First-principles data

- Sn4Ga4Sr [#137]: r2SCAN Im ε_inter at ħω = 0.5 eV 149, Im ε_inter at ħω = 0.75 eV 116, Im ε_inter at ħω = 1 eV 98, Im ε_inter at ħω = 1.25 eV 74, Im ε_inter at ħω = 1.5 eV 59, Im ε_inter at ħω = 2 eV 30
- GaCa3Si3 [#44]: r2SCAN Im ε_inter at ħω = 3 eV 15, Im ε_inter at ħω = 5 eV 7.6
- Ga5Mg [#65]: r2SCAN Im ε_inter at ħω = 0.5 eV 142, Im ε_inter at ħω = 0.75 eV 144, Im ε_inter at ħω = 1 eV 130, Im ε_inter at ħω = 1.25 eV 83, Im ε_inter at ħω = 1.5 eV 51, Im ε_inter at ħω = 2 eV 20
- Sn3Ga2Sr2 [#63]: r2SCAN Im ε_inter at ħω = 3 eV 15, Im ε_inter at ħω = 5 eV 4.8
- Zr2PTe [#194]: r2SCAN Im ε_inter at ħω = 3 eV 9.8, Im ε_inter at ħω = 5 eV 11
- Ca2YGa8 [Immm]: r2SCAN Im ε_inter at ħω = 3 eV 17, Im ε_inter at ħω = 5 eV 7.5
- BiCuSr [#194]: r2SCAN+rVV10 Im ε_inter at ħω = 3 eV 9.1, Im ε_inter at ħω = 5 eV 6.1
- AlAuPd6 [#123]: r2SCAN Im ε_inter at ħω = 3 eV 9.5, Im ε_inter at ħω = 5 eV 5.6
- Mg3PtAg2 [P-3m1]: r2SCAN Im ε_inter at ħω = 3 eV 5.9, Im ε_inter at ħω = 5 eV 3.1
- SnGa4Pt3Sr2 [#115]: r2SCAN Im ε_inter at ħω = 3 eV 7.2, Im ε_inter at ħω = 5 eV 6.2
- TiNiGa [P-62m]: r2SCAN Im ε_inter at ħω = 3 eV 19, Im ε_inter at ħω = 5 eV 8.5
- Ga2Co2LaB [#123]: r2SCAN Im ε_inter at ħω = 0.5 eV 51, Im ε_inter at ħω = 0.75 eV 28, Im ε_inter at ħω = 1 eV 21, Im ε_inter at ħω = 1.25 eV 21, Im ε_inter at ħω = 1.5 eV 18, Im ε_inter at ħω = 2 eV 17